DFT results

r2SCAN meta-GGA gives SrPdIn2 in Cmcm a colour parameter L* of 77, an a* value of -2, a CIELAB b* (+ yellow, − blue) of -1 and a CIELAB chroma C* of 2.
r2SCAN+rVV10 predicts that SrCaIrAl in R3m has a colour parameter L* of 72, an a* value of -2, a CIELAB b* (+ yellow, − blue) of -8 and a CIELAB chroma C* of 9.
r2SCAN meta-GGA predicts that ScNi₂Pd in P4/mmm has a colour parameter L* of 82, an a* value of -1, a CIELAB b* (+ yellow, − blue) of 1 and a CIELAB chroma C* of 1.
r2SCAN meta-GGA predicts that NbCuSi in I4/mmm has a colour parameter L* of 76, an a* value of -1, a CIELAB b* (+ yellow, − blue) of 2 and a CIELAB chroma C* of 2.
r2SCAN meta-GGA predicts that Ta₃Mn in P4/mmm has a colour parameter L* of 79, an a* value of 1, a CIELAB b* (+ yellow, − blue) of 1 and a CIELAB chroma C* of 1.
r2SCAN meta-GGA predicts that BaPt2Zn3 in C2/m has a colour parameter L* of 80, an a* value of 3, a CIELAB b* (+ yellow, − blue) of 6 and a CIELAB chroma C* of 7.
r2SCAN+rVV10 predicts that La₃SiN in P4/mbm has a colour parameter L* of 72, an a* value of -3, a CIELAB b* (+ yellow, − blue) of -1 and a CIELAB chroma C* of 3.
r2SCAN meta-GGA gives Y₂Zn₃Ga in Pmm2 a colour parameter L* of 74, an a* value of 6, a CIELAB b* (+ yellow, − blue) of 13 and a CIELAB chroma C* of 14.
r2SCAN meta-GGA predicts that Pd₂AsSe₃ in C2/m has a colour parameter L* of 84, an a* value of 0.00, a CIELAB b* (+ yellow, − blue) of 2 and a CIELAB chroma C* of 2.
r2SCAN meta-GGA gives PtZnGa in P4/nmm a colour parameter L* of 91, an a* value of -1, a CIELAB b* (+ yellow, − blue) of 12 and a CIELAB chroma C* of 12.
r2SCAN meta-GGA gives EuMgPd in Pnma a colour parameter L* of 81, an a* value of 0.00, a CIELAB b* (+ yellow, − blue) of 8 and a CIELAB chroma C* of 8.
r2SCAN meta-GGA gives Ca₃Zn₇Ga₄ in C2/m a colour parameter L* of 85, an a* value of -1, a CIELAB b* (+ yellow, − blue) of 5 and a CIELAB chroma C* of 5.
r2SCAN meta-GGA gives La₄NSeS₂ in P2/m a colour parameter L* of 43, an a* value of 33, a CIELAB b* (+ yellow, − blue) of -5 and a CIELAB chroma C* of 33.
r2SCAN meta-GGA gives NiIr₂Zn₅ in I4/mmm a colour parameter L* of 83, an a* value of -2, a CIELAB b* (+ yellow, − blue) of 11 and a CIELAB chroma C* of 11.
r2SCAN meta-GGA predicts that La₃Mg₄Pt₄ in Immm has a colour parameter L* of 78, an a* value of 4, a CIELAB b* (+ yellow, − blue) of 8 and a CIELAB chroma C* of 9.
r2SCAN meta-GGA predicts that SrCa₂Ag₂ in I4/mmm has a colour parameter L* of 88, an a* value of -2, a CIELAB b* (+ yellow, − blue) of 6 and a CIELAB chroma C* of 6.